Calculated properties

At the HSE level, BeAl2SiN4 (Pc) shows a ΔE_f of -1.4 eV per atom.
At the r²SCAN level, LaMn2Al2 (I4/mmm) shows a largest local moment of 3.93 Bohr magnetons, a magnetic polarization J of 0.00 T, an abs((N_↑ − N_↓)/(N_↑ + N_↓)) at E_F of 0.00 % and an energy of the lowest non-ferromagnetic order relative to the ferromagnetic state of -166.8 meV per magnetic atom.
At the r²SCAN level, cubic ZnCr2Te4 (Fd-3m, cubic) shows a magnetic moment of 0.9 μ_B/atom.
At the r2SCAN+U level, hexagonal La4Cu3MoO12 (P6_3/mmc, hexagonal) shows a calculated min. direct gap of 1.57 eV.